Simulation summary

- beryllium (P6$_3$/mmc): PBEsol density of states within about 0.4 eV of the Fermi level 0.068 states/eV per atom, Drude plasma energy (mean over directions) 5.684 eV, Drude plasma energy (in the basal plane) 6.068 eV, Drude plasma energy (along c) 4.827 eV, resistivity times mean free path, ρλ (mean over directions) 19.24 10⁻¹⁶ Ω m², resistivity times mean free path, ρλ (in the basal plane) 17.39 10⁻¹⁶ Ω m²
- MnP-type chromium arsenide (100) surface, 11.2 Å slab: r²SCAN (remark: doubtful: the cells may differ in a second way, such as a distortion that only some of them made, so their differences needn't come from the stated change) density of states within about 0.2 eV of the Fermi level 0.466 states/eV per atom, spin polarisation near the Fermi level 33.93 %, largest spin moment on one atom 3.561 μB